According to ωB97M-V//ωB97X-D3(BJ) (ωB97X-V for some structures), the gas-phase reaction MoCl5 + SiH3NHSiH3 → Mo(N(SiH3)2)Cl4 + HCl (second reactant: a molecular model of an imide bridge; surface modeled: silicon nitride) has a Eckart tunneling factor at the highest transition state (100 °C) of 1.7, a Eckart tunneling factor at the highest transition state (200 °C) of 1.4, a Eckart tunneling factor at the highest transition state (300 °C) of 1.3 and a Eckart tunneling factor at the highest transition state (400 °C) of 1.2.
At the ωB97M-V//ωB97X-D3(BJ) level, the gas-phase protolysis MoOCl4 + HN(CH3)2 → MoO(N(CH3)2)Cl3 + HCl shows a Eckart tunneling factor at the highest transition state (100 °C) of 1.7, a Eckart tunneling factor at the highest transition state (200 °C) of 1.4, a Eckart tunneling factor at the highest transition state (300 °C) of 1.3 and a Eckart tunneling factor at the highest transition state (400 °C) of 1.2.
At the ωB97M-V//ωB97X-D3(BJ) (ωB97X-V for some structures) level, the gas-phase reaction Ru(C6H6) + Si(NH2)4 → RuH(NHSi(NH2)3)(C6H6) (second reactant: a molecular model of an amino group; surface modeled: silicon nitride) (remark: another of the model's groups binds in the highest saddle, which may lie too low) shows a Eckart tunneling factor at the highest transition state (100 °C, singlet path) of 1, a Eckart tunneling factor at the highest transition state (200 °C, singlet path) of 1, a Eckart tunneling factor at the highest transition state (300 °C, singlet path) of 1 and a Eckart tunneling factor at the highest transition state (400 °C, singlet path) of 1.
According to ωB97M-V//ωB97X-D3(BJ), the abstraction MoCl5(g) + H(g) → MoCl4(g) + HCl(g) has a Eckart tunneling factor at the highest transition state (100 °C) of 1.1, a Eckart tunneling factor at the highest transition state (200 °C) of 1.1, a Eckart tunneling factor at the highest transition state (300 °C) of 1 and a Eckart tunneling factor at the highest transition state (400 °C) of 1.
At the ωB97M-V//ωB97X-D3(BJ) level, the homogeneous gas reaction in which BF3 and BCl3 swap ligands to yield BClF2 and BCl2F shows a Eckart tunneling factor at the highest transition state (100 °C) of 1, a Eckart tunneling factor at the highest transition state (200 °C) of 1, a Eckart tunneling factor at the highest transition state (300 °C) of 1 and a Eckart tunneling factor at the highest transition state (400 °C) of 1.
At the ωB97M-V//ωB97X-D3(BJ) (ωB97X-V for some structures) level, the gas-phase reaction MoOCl4 + SiF(OH)(OSiH3)2 → Mo(OSiF(OSiH3)2)(OH)Cl4 (second reactant: a molecular model of a silanol beside a fluoride; surface modeled: silica) shows a Eckart tunneling factor at the highest transition state (100 °C) of 2.6, a Eckart tunneling factor at the highest transition state (200 °C) of 1.8, a Eckart tunneling factor at the highest transition state (300 °C) of 1.5 and a Eckart tunneling factor at the highest transition state (400 °C) of 1.3.
According to ωB97M-V//ωB97X-D3(BJ), the gas-phase abstraction Ni(tmeda)Cl2 + OH → Ni(CH3N(CH3)CH2CHN(CH3)CH3)Cl2 + H2O (tmeda: tetramethylethylenediamine) (remark: spin-contaminated) has a Eckart tunneling factor at the highest transition state (100 °C) of 3.6, a Eckart tunneling factor at the highest transition state (200 °C) of 2.1, a Eckart tunneling factor at the highest transition state (300 °C) of 1.7 and a Eckart tunneling factor at the highest transition state (400 °C) of 1.4.
At the ωB97M-V//ωB97X-D3(BJ) level, the gas-phase abstraction BCl3 + SiH3 → BCl2 + SiH3Cl shows a Eckart tunneling factor at the highest transition state (100 °C) of 1, a Eckart tunneling factor at the highest transition state (200 °C) of 1, a Eckart tunneling factor at the highest transition state (300 °C) of 1 and a Eckart tunneling factor at the highest transition state (400 °C) of 1.
According to ωB97M-V//ωB97X-D3(BJ), the gas-phase formation of SiH2IOCH3 and HI from SiH2I2 and CH3OH by protonolysis has a Eckart tunneling factor at the highest transition state (100 °C) of 1, a Eckart tunneling factor at the highest transition state (200 °C) of 1, a Eckart tunneling factor at the highest transition state (300 °C) of 1 and a Eckart tunneling factor at the highest transition state (400 °C) of 1.
According to ωB97M-V//ωB97X-D3(BJ), the addition reaction RuO4 + CH3OH → RuO3(CH3O)(OH) in the gas phase has a Eckart tunneling factor at the highest transition state (100 °C) of 2.2, a Eckart tunneling factor at the highest transition state (200 °C) of 1.6, a Eckart tunneling factor at the highest transition state (300 °C) of 1.4 and a Eckart tunneling factor at the highest transition state (400 °C) of 1.3.
At the ωB97M-V//ωB97X-D3(BJ) level, the addition reaction OsO4 + SiH4 → OsO2(SiH3O)(OH) in the gas phase shows a Eckart tunneling factor at the highest transition state (100 °C) of 1.7, a Eckart tunneling factor at the highest transition state (200 °C) of 1.4, a Eckart tunneling factor at the highest transition state (300 °C) of 1.2 and a Eckart tunneling factor at the highest transition state (400 °C) of 1.2.
According to ωB97M-V//ωB97X-D3(BJ), the gas-phase reaction Si(OCH3)3(CH2CH2CH3) + cyclo[OSiH2OSiH2OSiH2OSiH2] → Si(OCH3)2(CH2CH2CH3)(OSiH2OSiH2OSiH2OSiH2OCH3) (second reactant: a molecular model of a siloxane ring of four Si; surface modeled: silica) has a Eckart tunneling factor at the highest transition state (100 °C) of 1, a Eckart tunneling factor at the highest transition state (200 °C) of 1, a Eckart tunneling factor at the highest transition state (300 °C) of 1 and a Eckart tunneling factor at the highest transition state (400 °C) of 1.